| formula | space group | system | method | remark | result |
|---|---|---|---|---|---|
| rhombohedral ScGaO₃ | R3c, rhombohedral | uniaxially strained by -1% along [0001] | GGA-PBEsol | - | theoretical min. direct gap 3.973 eV |
| wurtzite gallium(III) arsenide | P6₃mc, hexagonal | (10-10)-plane biaxial strain: +1% | PBEsol+D3 | - | elastic strain energy 2.170 meV atom⁻¹; avg. in-plane stress (+ = tension) 1.502 GPa |
| monoclinic GaIn₃PSb₂As | Pm, monoclinic | - | PET-OMat-S (machine-learned potential) | - | Hill shear modulus 25.62 GPa; modulus of elasticity (Hill average) 64.86 GPa; Voigt-Reuss-Hill Poisson ratio ν_VRH 0.266; Vickers hardness (empirical model) 3.869 GPa; polycrystalline longitudinal sound velocity 3.928 km/s; transverse sound velocity v_t of the polycrystalline aggregate 2.219 km/s |
| tetragonal SrAl₂TiO₆ | P4/mmm, tetragonal | - | DFT-LDA | - | theoretical min. direct gap 0.866 eV |
| FeB-type titanium monosilicide | - | under uniaxial strain of +2% in the [100] direction, other dimensions fixed | GGA-PBEsol | - | D(E) averaged from about 0.2 eV below to about 0.2 eV above E_F 0.331 states/eV per atom |
| trigonal MnZn₅O₆ | P3m1, trigonal | uniaxially strained by +1.5% along [11-20] | GGA-PBE | - | mean lateral strain ε_lat -0.546 % |
| cubic GdO₂ | Fm-3m, cubic | external pressure of 4 GPa | HSEsol | - | theoretical energy gap 0.00 eV |
| tin ditelluride (SnTe₂) | - | nanosheet | GGA-PBEsol | - | D(E) averaged from about 0.2 eV below to about 0.2 eV above E_F 0.504 states/eV per atom |
| rhombohedral bismuth antimonide (BiSb) | R3m, rhombohedral | (11-20)-plane biaxial strain: +3% | GGA-PBEsol | - | theoretical energy gap 0.00 eV |
| GeSi2N4 | Imma | +1.6% biaxial strain in the (001) plane, other dimensions held | SevenNet-l3i5 (machine-learned potential) | - | elastic strain energy 8.695 meV atom⁻¹; avg. in-plane stress (+ = tension) 9.264 GPa |
| tetragonal LiAgClBr | P4/mmm, tetragonal | under biaxial strain of +2.4% in the (100) plane, other dimensions fixed | PBE+D3 | - | lowest zone-center optical phonon frequency (negative if imaginary) -139.6 cm⁻¹ |
| hexagonal zirconium tribromide (ZrBr₃) | P6₃/mcm, hexagonal | (11-20)-plane biaxial strain: +2.4% | r2SCAN+rVV10 | doubtful | D(E) averaged from about 0.2 eV below to about 0.2 eV above E_F 0.320 states/eV per atom |
| monoclinic ordered AlP₀.₃₇₅As₀.₆₂₅ | Pm, monoclinic | under uniaxial strain of -3.6% in the [001] direction, other dimensions fixed | HSE06@PBE | - | theoretical min. direct gap 1.838 eV |
| stannite copper manganese tin sulfide | I-42m, tetragonal | - | MACE-MPA-0 (machine-learned potential) | - | volume 20.6 Å3/atom |
| cubic PtInTl | F-43m, cubic | - | DFT-LDA | - | lowest zone-center optical phonon frequency (negative if imaginary) 118.3 cm⁻¹ |
| trigonal Mg₆S₂Se₃Te | P3m1, trigonal | - | HSE06@PBE | - | theoretical min. direct gap 2.144 eV |
| GeBi2Sb2Te7 | P3m1 | -1.5% biaxial strain in the (0001) plane | DFT-LDA | doubtful: the gap is so narrow that the bands may be crossed or inverted | theoretical energy gap 0.10 eV |
| VCrB7C | Pm | +1.5% biaxial strain in the (001) plane | r²SCAN | - | D(E) averaged from about 0.2 eV below to about 0.2 eV above E_F 0.123 states/eV per atom |
| tetragonal SrCaRu₂O₆ | I-42m, tetragonal | - | DFT-LDA | - | magnetic moment 0.24 μB per atom |
| tetragonal InLiO | P4/mmm, tetragonal | - | GGA-PBEsol | - | D(E) averaged from about 0.2 eV below to about 0.2 eV above E_F 0.141 states/eV per atom |
| orthorhombic Mn₇FeNi₈ | Fmmm, orthorhombic | - | GGA-PBE | without LO-TO splitting | highest optical phonon frequency at Γ 277 cm⁻¹ |
| rhombohedral GaAlAsSb | R3m, rhombohedral | external pressure of 3 GPa | PBE0@PBE | - | theoretical min. direct gap 1.700 eV |
| tetragonal BaSc₂ZrO₆ | P4/mmm, tetragonal | - | GGA-PBEsol | - | ΔH_f -2.98 eV/atom |
| monoclinic Hf₄PtZn | C2/m, monoclinic | - | GGA-PBEsol | - | D(E) averaged from about 0.2 eV below to about 0.2 eV above E_F 0.631 states/eV per atom |